Zn3CrN4 [Pmn2_1, #31]; HSE; net spin moment: 0.00 μ_B/atom
HfCu6Al6 [Immm, #71]; r²SCAN; net spin moment: 0.00 μ_B/atom
LuY9Co8Al6 [Pm, #6]; r²SCAN; net spin moment: 0.01 μ_B/atom
Ag4CuCd7In4Se15At [P1]; HSEsol; net spin moment: 0.00 μ_B/atom
gold(I) iodide [P3_221, #154]; HSE06+D3; net spin moment: 0.00 μ_B/atom
K5Mo2O8(OH)·H2O [P21/m]; r²SCAN; net spin moment: 0.00 μ_B/atom
Ce7BiO16 [Fm-3m, #225]; r²SCAN; net spin moment: 0.00 μ_B/atom
Ba3PtO4 [I4/mmm]; r²SCAN; net spin moment: 0.00 μ_B/atom
α-manganese sulfide; HSE; net spin moment: 0.00 μ_B/atom
Hf3Cd4B4 [P-3m1, #164]; r²SCAN; net spin moment: 0.00 μ_B/atom
ErHfN2 [P6_3/mmc, #194]; r²SCAN (remark: 4f moments left out; the magnetic order is undecided); net spin moment: 0.05 μ_B/atom
CrVO3 [R-3, #148]; HSE; net spin moment: 0.00 μ_B/atom
KCuHfSe3 [Cmcm, #63]; r²SCAN; net spin moment: 0.00 μ_B/atom
AuBe7Si [P-3m1, #164]; r²SCAN; net spin moment: 0.00 μ_B/atom
Th2CSe [R-3m, #166]; r²SCAN+rVV10; net spin moment: 0.00 μ_B/atom
ZnAl3GeN5 [P21]; HSE; net spin moment: 0.00 μ_B/atom
Y2FeGaO6 [P31m, #157]; r²SCAN; net spin moment: 0.00 μ_B/atom
Er3WN3 [P4/nmm, #129]; r²SCAN (remark: 4f moments left out); net spin moment: 0.00 μ_B/atom
Rb4W4O13 [Cmcm]; r²SCAN; net spin moment: 0.00 μ_B/atom
Na2TiO3 [Cc, #9]; r²SCAN; net spin moment: 0.00 μ_B/atom
Zn2TiGeN4 [I-4]; r²SCAN; net spin moment: 0.00 μ_B/atom
Ba2PbHfO6 [R-3, #148]; r²SCAN; net spin moment: 0.00 μ_B/atom
Mn4Sb2O9 [Pbcn, #60]; r²SCAN+U; net spin moment: 0.00 μ_B/atom
NiCu3 [Pm-3m, #221]; r²SCAN; net spin moment: 0.00 μ_B/atom